1. hexagonal ordered W0.5Mo0.5S2 [P-6m2, hexagonal], neutral point defect Mo_W, supercell size: 24 atoms: PBE+D3(BJ) average outward displacement of the defect's nearest neighbors -0.002 Å, maximum host-atom displacement 0.005 Å